DFT results

r2SCAN+U gives SrMgVF6 [P-31c] (at 300 K) a cubic-to-harmonic force ratio in percent at classical thermal displacements of 21, a four-phonon scattering as a percentage of all scattering of heat-carrying phonons of 9 and a percentage of lattice thermal conductivity from wave-like tunnelling of 10.
r2SCAN+rVV10 gives SnGa2Te [I-42d] (absolute temperature 600 K) a cubic-to-harmonic force ratio in percent at classical thermal displacements of 27, a four-phonon scattering as a percentage of all scattering of heat-carrying phonons of 23 and a percentage of lattice thermal conductivity from wave-like tunnelling of 4.
r2SCAN+rVV10 gives W2Te3Se [Pm] (absolute temperature 600 K) a cubic-to-harmonic force ratio in percent at classical thermal displacements of 20, a four-phonon scattering as a percentage of all scattering of heat-carrying phonons of 4 and a percentage of lattice thermal conductivity from wave-like tunnelling of 2.
r2SCAN predicts that calcium metatantalate [C2/m] (absolute temperature 600 K) has a cubic-to-harmonic force ratio in percent at classical thermal displacements of 20, a four-phonon scattering as a percentage of all scattering of heat-carrying phonons of 10 and a percentage of lattice thermal conductivity from wave-like tunnelling of 11.